DFT results

* Mg5Cu, (10-10) film, about 9 Å thick ({11-20} on the underlying hexagonal axes), with Ag for the outermost Mg: GGA-PBEsol density of states within about 0.2 eV of the Fermi energy 0.367 states/eV per atom